Computed values

* Ca-Y-Au compound CaY5Au6 [#65]: r2SCAN worst-axis ρ_0λ 16.0 ×10⁻¹⁶ Ω m²
* Zr-Ni-Pt compound Zr5Ni2Pt [#140]: r2SCAN worst-axis ρ_0λ 34.4 ×10⁻¹⁶ Ω m²
* Ti-V-Mo compound TiV2Mo5 [#139]: r2SCAN worst-axis ρ_0λ 6.52 ×10⁻¹⁶ Ω m²
* stibiopalladinite (Pd5Sb2): r2SCAN worst-axis ρ_0λ 41.3 ×10⁻¹⁶ Ω m²
* TiV5Fe6 [Cmmm]: r2SCAN worst-axis ρ_0λ 9.68 ×10⁻¹⁶ Ω m², spin polarization of the current 48 %
* Zr-V-Al compound ZrV2Al5 [#139]: r2SCAN worst-axis ρ_0λ 32.4 ×10⁻¹⁶ Ω m²
* ScCu3Ge2 (scandium copper germanide) [#12]: r2SCAN worst-axis ρ_0λ 34.6 ×10⁻¹⁶ Ω m²
* Mg-Pd-Zn-Ga compound MgPdZnGa2 [#11]: r2SCAN worst-axis ρ_0λ 35.9 ×10⁻¹⁶ Ω m²